With r²SCAN+rVV10, we obtain for body-centered cubic Li(110) grown on bcc Cr(110), fit 2 a W$_{sep}$ of 2.33 J/m^2, a shortest film–substrate distance of 2.74 Å and a contact potential difference Φ(Li) − Φ(Cr) of -1.42 eV.

Calculations on tetragonal Zr$_3$GeO$_8$(001) grown on polar orthorhombic ZrO$_2$(100) with r²SCAN+rVV10 yield a W$_{sep}$ of 3.30 J/m^2, a shortest film–substrate distance of 2.12 Å and an interfacial dipole shift of -0.207 eV.